Compound, Symmetry, Case, Method, Remark, Result
Hf, "P6₃/mmc, No. 194", Sc solute atom at an Hf lattice site near the I2 SF on (0001), r2SCAN meta-GGA, -, "nearest-neighbour distance of Sc at the site closest to the fault plane 3.161 Å; dNN(Sc) far from the fault 3.136 Å; defect relaxation volume away from the fault, in the bulk-like region 1.0 Å³"
a-In-Zn-O (cation ratio In:Zn = 1:1), -, "O atom (bonded to 3 In and 1 Zn; 2.79 Å from the defect) at an O vacancy (charge 0; the missing O was bonded to 3 In and 1 Zn; nearest metals In at 2.0 Å, In at 2.4 Å, Zn at 2.6 Å, In at 2.8 Å and Zn at 3.4 Å)", r2SCAN meta-GGA, such values missed their lab check; a learned potential made the glass, C_Q(¹⁷O) -2.89 MHz; electric-field-gradient (EFG) asymmetry η 0.25
AlTa₂C, "P6₃/mmc, No. 194", "W diffusion by exchange with a vacancy, substitutional on the Al site, paired with V_Al", RPBE on r2SCAN geometries, not checked against measurements; activation energies built on it missed their lab check, migration barrier within the (001) plane 1.38 eV; energy of the highest solute–vacancy exchange transition state above the lowest-energy solute–vacancy pair 1.38 eV
iridium self-diffusion along the Σ9 (114) symmetric grain boundary ([11̄0] tilt axis) in fcc iridium, -, -, DFT (PBEsol), the same calculation in r2SCAN missed its lab check, Ir vacancy formation energy 1.37 eV; energy of formation of an Ir self-interstitial 2.55 eV
pristine (1̄11) facet of m-HfO₂, -, "O atom (bonded to 2 H, and to Hf of the surface; donating an H bond to O) of intact adsorbed H2O, adsorbed at a surface density of 0.76 × 10¹⁴ per cm²", r2SCAN ΔSCF on r2SCAN+rVV10 geometries, "its lab check passed, but had no case like this; at best metastable, as a reacted form is lower", "O 1s BE (vs. E_vac of the adsorbate-free surface, one-point calibration to experiment) 538.21 eV; O 1s CLS relative to the substrate component 2.73 eV; ΔBE_initial(O 1s) vs. substrate peak 1.07 eV; O 1s final-state shift vs. the substrate line 1.66 eV"
β-Si₃N₄(0001) surface with 6.0 NH₂/nm² and 6.0 NH/nm², -, "reaction N-H* + SiH2Cl2 → N-SiHCl2* + H2 (first ligand exchange), lateral cell size 1.50 nm²", transition-state theory on rev-vdW-DF2//r2SCAN+rVV10, r2SCAN+rVV10 missed its lab check on barriers; other bonds change too, log10 of the first-order rate constant in s⁻¹ for barrier crossing from the adsorbed state at 300 °C 2.7; log10 of the first-order rate constant in s⁻¹ for barrier crossing from the adsorbed state at 400 °C 4.1
C2H2 adsorbed on Pt(111), -, -, rev-vdW-DF2, this method missed its lab check, "binding energy to the surface (negative if bound) -2.70 eV; formation energy (reference species: CH₄(g), H₂(g)) 1.80 eV"
substitutional NH on the Se site in a freestanding 2H-WSe₂ monolayer, -, -, rev-vdW-DF2, -, charge state with the lowest formation energy at midgap EF 0.00 e
gas-phase reaction e + MoOCl(NH₂) → MoCl(NH₂) + O⁺ + 2e, -, -, B2GP-PLYP-D3(BJ)//ωB97X-D3(BJ), not checked against measurements; a ground state's spin is unsure, thermodynamic threshold (T = 0 K) 20.37 eV
"alpha-cristobalite SiO₂ (101) surface, single silanol coverage 4.9 /nm²", -, "reaction W(CO)6 → W(CO)5* + CO (neutral ligand's displacement), lateral cell area of 1.63 nm²", transition-state theory on HSE06-D3(BJ)//r2SCAN+rVV10, not checked against measurements, "log₁₀ of the first-order rate constant for reaction from the adsorbed state, in s⁻¹, at 300 °C -0.4; log₁₀ of the first-order rate constant for reaction from the adsorbed state, in s⁻¹, at 400 °C 1.6"
an O vacancy holding two H in amorphous In-Ga-Zn oxide (In:Ga:Zn = 1:4:1), -, mean over sites, HISS + transition-state theory with r2SCAN prefactors, a learned potential made the glass; not checked against measurements, "log10 rate constant (s⁻¹) for the lowest-barrier formation of H₂ from two metal-bound H, q = 0, T = 100 °C -9.1; log10 rate constant (s⁻¹) for the lowest-barrier formation of H₂ from two metal-bound H, q = 0, T = 250 °C -2.7; log10 rate constant (s⁻¹) for the lowest-barrier formation of H₂ from two metal-bound H, q = 0, T = 400 °C 0.9"
"aqueous conversion of [Zn(C2H8N2)(H2O)4]²⁺ (octahedral, singlet, ligand bound by 2 amine N) to [Zn(C2H8N2)(H2O)3]²⁺ (trigonal bipyramidal, singlet, ligand bound by 2 amine N)", -, "balanced by liquid water; ligand, in any protonation state: ethylenediamine", ωB97M-V/SMD//B3LYP-D4 with 12 explicit outer waters and a learned potential's vibrations, not checked against measurements; unsure by about 10 kJ/mol, standard Gibbs energy change at 25 °C 17.0 kJ/mol